Simulation summary

Task: estimate the r2SCAN result for Ca$_2$ZnSi$_2$O$_7$ (space group P$\bar{4}$2$_1$m, no. 113).
Answer: optical dielectric constant 2.88